Computed values

c-BAs, nitrogen in an interstitial position, q = +1, defect density 1×10²⁰ cm⁻³, RTA at 300 K, without phonon-carrier scattering by PBEsol (partly with r2SCAN force constants) + T-matrix and Boltzmann transport (remark: the same calculation in r2SCAN missed its lab check on dopants that give free carriers; from a small supercell, whose images affect the defect strongly; rough, as an atom is too loosely held to be harmonic; rough, as its distortion may be an artifact of one k-point) => phonon frequency at 50% cumulative lattice thermal conductivity 3.8 THz, mean free path below which phonons carry 50% of the heat 160 nm
ZnInGaO$_4$ (space group R3m), substitutional sulfur impurity at the oxygen site, ordered structure, O site coordinated by 1 Ga and 3 Zn, neutral charge state, defect concentration 1×10²⁰ cm⁻³, 300 K, RTA by PBEsol (partly with r2SCAN force constants) + T-matrix and Boltzmann transport (remark: the same calculation in r2SCAN missed its lab check; the real, disordered material conducts heat much less well) => phonon frequency at 50% cumulative lattice thermal conductivity 1.4 THz, mean free path below which phonons carry 50% of the heat 250 nm
zinc-blende SiC, substitutional platinum impurity at the carbon site, q = +2, defect density 1×10²⁰ cm⁻³, RTA at 300 K, without phonon-carrier scattering by HSE06 (partly with r2SCAN force constants) + T-matrix and Boltzmann transport (remark: the same calculation in r2SCAN missed its lab check on dopants that give free carriers; the defect's scattering is probably a little low; from a small supercell, whose images affect the defect strongly) => phonon frequency at 50% cumulative lattice thermal conductivity 5.8 THz, mean free path below which phonons carry 50% of the heat 160 nm
c-BN, substitutional gallium impurity at the boron site, BTE-RTA at 300 K, neutral defect density of 1e20 cm^-3 by PBEsol (partly with r2SCAN force constants) + T-matrix and Boltzmann transport (remark: the same calculation in r2SCAN missed its lab check) => phonon frequency at 50% cumulative lattice thermal conductivity 11 THz, mean free path below which phonons carry 50% of the heat 84 nm
cubic diamond (C), lithium in an interstitial position, q = +1, defect density 1×10²⁰ cm⁻³, RTA at 300 K, without phonon-carrier scattering by PBEsol (partly with r2SCAN force constants) + T-matrix and Boltzmann transport (remark: the same calculation in r2SCAN missed its lab check on dopants that give free carriers; from a small supercell, whose images affect the defect strongly) => phonon frequency at 50% cumulative lattice thermal conductivity 9.1 THz, mean free path below which phonons carry 50% of the heat 870 nm
monoclinic HfO2 (space group P21/c), Mg on Hf's site, charge -2, no free-carrier scattering, 1e20 defects/cm³, 300 K, relaxation-time approximation by r2SCAN + T-matrix and Boltzmann transport (remark: this method missed its lab check on dopants that give free carriers; the defect's scattering is probably a little low; the host's anharmonic force constants fit less well than usual) => phonon frequency at 50% cumulative lattice thermal conductivity 2.2 THz, mean free path below which phonons carry 50% of the heat 37 nm
zinc-blende InP (space group F$\bar{4}$3m), substitutional lithium impurity at the indium site, q = -2, defect density 1×10²⁰ cm⁻³, RTA at 300 K, without phonon-carrier scattering by r2SCAN + T-matrix and Boltzmann transport (remark: this method missed its lab check on dopants that give free carriers; the defect's scattering is probably a little low; the change in the bonds probably reaches beyond the atoms calculated) => phonon frequency at 50% cumulative lattice thermal conductivity 1.1 THz, mean free path below which phonons carry 50% of the heat 470 nm
sapphire (Al$_2$O$_3$), substitutional gadolinium impurity at the aluminum site, BTE-RTA at 300 K, neutral defect density of 1e20 cm^-3 by r2SCAN + T-matrix and Boltzmann transport (remark: this method missed its lab check; may not be converged in the phonon mesh) => phonon frequency at 50% cumulative lattice thermal conductivity 5.4 THz, mean free path below which phonons carry 50% of the heat 29 nm
wurtzite BeO, substitutional nitrogen impurity at the oxygen site, q = -1, defect density 1×10²⁰ cm⁻³, RTA at 300 K, without phonon-carrier scattering by PBEsol (partly with r2SCAN force constants) + T-matrix and Boltzmann transport (remark: the same calculation in r2SCAN missed its lab check on dopants that give free carriers; the defect's scattering is probably a little low; the change in the bonds probably reaches beyond the atoms calculated) => phonon frequency at 50% cumulative lattice thermal conductivity 9.4 THz, mean free path below which phonons carry 50% of the heat 83 nm
bixbyite In2O3 (space group Ia-3), C on O's site, charge +4, C relaxed off the site, like an interstitial beside a vacancy, no free-carrier scattering, 1e20 defects/cm³, 300 K, relaxation-time approximation by HSE06 (partly with r2SCAN force constants) + T-matrix and Boltzmann transport (remark: the same calculation in r2SCAN missed its lab check on dopants that give free carriers; the defect's scattering is probably a little low; the change in the bonds probably reaches beyond the atoms calculated; rough, as an atom is too loosely held to be harmonic) => phonon frequency at 50% cumulative lattice thermal conductivity 1.2 THz, mean free path below which phonons carry 50% of the heat 160 nm
rock-salt MgO, substitutional nickel impurity at the magnesium site, neutral charge state, spin moment 2 μ$_B$, defect density 1×10²⁰ cm⁻³, within the RTA at 300 K by PBEsol (partly with r2SCAN force constants) + T-matrix and Boltzmann transport (remark: the same calculation in r2SCAN missed its lab check; leaves out scattering by the defect's spin or reorientation) => phonon frequency at 50% cumulative lattice thermal conductivity 6.4 THz, mean free path below which phonons carry 50% of the heat 26 nm
Si-I, zirconium on a lattice site, charge q = 0, with off-site relaxation of Zr, n$_{def}$ = 1×10²⁰ cm⁻³, T = 300 K, relaxation-time approx. by r2SCAN + T-matrix and Boltzmann transport (remark: this method missed its lab check) => phonon frequency at 50% cumulative lattice thermal conductivity 1.2 THz, mean free path below which phonons carry 50% of the heat 2000 nm
zinc-blende GaAs (space group F$\bar{4}$3m), substitutional cadmium impurity at the gallium site, q = -1, defect density 1×10²⁰ cm⁻³, RTA at 300 K, without phonon-carrier scattering by HSE06 (partly with r2SCAN force constants) + T-matrix and Boltzmann transport (remark: the same calculation in r2SCAN missed its lab check on dopants that give free carriers; the defect's scattering is probably a little low) => phonon frequency at 50% cumulative lattice thermal conductivity 1.5 THz, mean free path below which phonons carry 50% of the heat 150 nm
zinc-blende AlP (space group F$\bar{4}$3m), substitutional fluorine impurity at the phosphorus site, q = +2, F relaxed off-site, no electron–phonon scattering, defect density 1e20 cm⁻³, T = 300 K, relaxation time approximation by PBEsol (partly with r2SCAN force constants) + T-matrix and Boltzmann transport (remark: the same calculation in r2SCAN missed its lab check on dopants that give free carriers; the defect's scattering is probably a little low) => phonon frequency at 50% cumulative lattice thermal conductivity 1.7 THz, mean free path below which phonons carry 50% of the heat 300 nm
zinc-blende InAs (space group F$\bar{4}$3m), substitutional hafnium impurity at the indium site, q = +1, defect density 1×10²⁰ cm⁻³, RTA at 300 K, without phonon-carrier scattering by r2SCAN + T-matrix and Boltzmann transport (remark: this method missed its lab check on dopants that give free carriers; the defect's scattering is probably a little low; the host's gap nearly or wholly closes in this functional) => phonon frequency at 50% cumulative lattice thermal conductivity 0.98 THz, mean free path below which phonons carry 50% of the heat 290 nm
rutile SnO$_2$, RTA, 300 K by HSE06 (partly with r2SCAN force constants) + Boltzmann transport (3- and 4-phonon and isotope scattering) => phonon frequency at 10% cumulative lattice thermal conductivity 0.80 THz, phonon frequency at 50% cumulative lattice thermal conductivity 3.1 THz, phonon frequency at 90% cumulative lattice thermal conductivity 7.3 THz
zinc-blende GaP (space group F-43m), interstitial Mg, charge +2, no free-carrier scattering, 1e20 defects/cm³, 300 K, relaxation-time approximation by r2SCAN + T-matrix and Boltzmann transport (remark: this method missed its lab check on dopants that give free carriers; the defect's scattering is probably a little low) => phonon frequency at 50% cumulative lattice thermal conductivity 1.7 THz, mean free path below which phonons carry 50% of the heat 720 nm
β-Si3N4 (space group P63/m), interstitial Zn, charge +2, no free-carrier scattering, 1e20 defects/cm³, 300 K, relaxation-time approximation by HSE06 (partly with r2SCAN force constants) + T-matrix and Boltzmann transport (remark: the same calculation in r2SCAN missed its lab check on dopants that give free carriers; the defect's scattering is probably a little low; this method makes the pure crystal's conductivity far too high; rough, as an atom is too loosely held to be harmonic) => phonon frequency at 50% cumulative lattice thermal conductivity 4.9 THz, mean free path below which phonons carry 50% of the heat 160 nm
wurtzite AlN (space group P63mc), B on N's site, charge +4, B relaxed off the site, like an interstitial beside a vacancy, no free-carrier scattering, 1e20 defects/cm³, 300 K, relaxation-time approximation by HSE06 (partly with r2SCAN force constants) + T-matrix and Boltzmann transport (remark: the same calculation in r2SCAN missed its lab check on dopants that give free carriers; the defect's scattering is probably a little low) => phonon frequency at 50% cumulative lattice thermal conductivity 2.6 THz, mean free path below which phonons carry 50% of the heat 880 nm
monoclinic ZrO$_2$ (space group P2$_1$/c), substitutional boron impurity at the zirconium site, BTE-RTA, T = 300 K, n$_{def}$ = 1 × 10^20 cm^-3, charge q = -1, B relaxed into a vacancy–B_i-like complex, phonon–electron scattering omitted by PBEsol (partly with r2SCAN force constants) + T-matrix and Boltzmann transport (remark: the same calculation in r2SCAN missed its lab check on dopants that give free carriers; the defect's scattering is probably a little low; the host's anharmonic force constants fit less well than usual) => phonon frequency at 50% cumulative lattice thermal conductivity 2.6 THz, mean free path below which phonons carry 50% of the heat 20 nm
diamond-cubic Ge (space group Fd$\bar{3}$m), copper in an interstitial position, q = +1, defect density 1×10²⁰ cm⁻³, RTA at 300 K, without phonon-carrier scattering by HSE06 (partly with r2SCAN force constants) + T-matrix and Boltzmann transport (remark: the same calculation in r2SCAN missed its lab check on dopants that give free carriers; rough, as an atom is too loosely held to be harmonic; rough, as it relaxed to another structure than r2SCAN's; that move may be an artifact of one k-point) => phonon frequency at 50% cumulative lattice thermal conductivity 0.94 THz, mean free path below which phonons carry 50% of the heat 1000 nm
rutile GeO2 (space group P42/mnm), Al on Ge's site, charge -1, no free-carrier scattering, 1e20 defects/cm³, 300 K, relaxation-time approximation by PBEsol (partly with r2SCAN force constants) + T-matrix and Boltzmann transport (remark: the same calculation in r2SCAN missed its lab check on dopants that give free carriers; the defect's scattering is probably a little low) => phonon frequency at 50% cumulative lattice thermal conductivity 3.8 THz, mean free path below which phonons carry 50% of the heat 61 nm
wurtzite GaN, substitutional manganese impurity at the gallium site, neutral charge state, spin moment 4 μ$_B$, defect density 1×10²⁰ cm⁻³, within the RTA at 300 K by PBEsol (partly with r2SCAN force constants) + T-matrix and Boltzmann transport (remark: the same calculation in r2SCAN missed its lab check; leaves out scattering by the defect's spin or reorientation; from a small supercell, whose images affect the defect strongly; sensitive to a small gap between the defect's levels) => phonon frequency at 50% cumulative lattice thermal conductivity 2.5 THz, mean free path below which phonons carry 50% of the heat 360 nm
B4 ZnO, substitutional cadmium impurity at the zinc site, BTE-RTA at 300 K, neutral defect density of 1e20 cm^-3 by PBEsol (partly with r2SCAN force constants) + T-matrix and Boltzmann transport (remark: the same calculation in r2SCAN missed its lab check) => phonon frequency at 50% cumulative lattice thermal conductivity 1.9 THz, mean free path below which phonons carry 50% of the heat 90 nm
zinc-blende Ge$_{0.5}$Si$_{0.5}$, substitutional zirconium impurity at the silicon site, ordered structure, neutral charge state, off-center Zr, defect concentration 1×10²⁰ cm⁻³, T = 300 K, RTA by r2SCAN + T-matrix and Boltzmann transport (remark: this method missed its lab check; the real, disordered material conducts heat much less well) => phonon frequency at 50% cumulative lattice thermal conductivity 1.2 THz, mean free path below which phonons carry 50% of the heat 920 nm
zinc-blende AlAs (space group F-43m), Ge on As's site, charge -1, no free-carrier scattering, 1e20 defects/cm³, 300 K, relaxation-time approximation by HSE06 (partly with r2SCAN force constants) + T-matrix and Boltzmann transport (remark: the same calculation in r2SCAN missed its lab check on dopants that give free carriers; the defect's scattering is probably a little low; the change in the bonds probably reaches beyond the atoms calculated) => phonon frequency at 50% cumulative lattice thermal conductivity 2.3 THz, mean free path below which phonons carry 50% of the heat 390 nm
zinc-blende BP (space group F$\bar{4}$3m), substitutional tantalum impurity at the boron site, neutral charge state, spin moment 2 μ$_B$, defect density 1×10²⁰ cm⁻³, within the RTA at 300 K by PBEsol (partly with r2SCAN force constants) + T-matrix and Boltzmann transport (remark: the same calculation in r2SCAN missed its lab check; leaves out scattering by the defect's spin or reorientation; from a small supercell, whose images affect the defect strongly) => phonon frequency at 50% cumulative lattice thermal conductivity 5.6 THz, mean free path below which phonons carry 50% of the heat 81 nm
β-Ga2O3 (space group C2/m), P on O's site, threefold (two tetrahedral Ga neighbors) O site, charge +1, P relaxed off the site, no free-carrier scattering, 1e20 defects/cm³, 300 K, relaxation-time approximation by r2SCAN + T-matrix and Boltzmann transport (remark: this method missed its lab check on dopants that give free carriers; the defect's scattering is probably a little low) => phonon frequency at 50% cumulative lattice thermal conductivity 2.0 THz, mean free path below which phonons carry 50% of the heat 91 nm